According to PET-OMat-S (machine-learned potential), the (1 1 0) face of titanium ruthenium nickel germanide Ti2RuNiGe2 (Pmn21) (9.7 Å thick layer) has a surface energy of 1.76 J m-2.

At the SevenNet-l3i5 (machine-learned potential) level, the (100) surface of YFePdSi2 (I-4m2) (11.8 Å film) shows a surface energy of 1.45 J m-2.

According to LDA, the (0 0 1) face of YP5 (yttrium pentaphosphide) (P21/m) (15.5 Å thick layer) (remark: doubtful: it includes the strain energy of another functional's geometry) has a surface energy of 1.53 J m-2.

At the LDA level, FeGeOS(0 1 0) surface (P212121) (7.2 Å thick layer) (remark: doubtful: it includes the strain energy of another functional's geometry) shows a surface energy of 0.81 J m-2.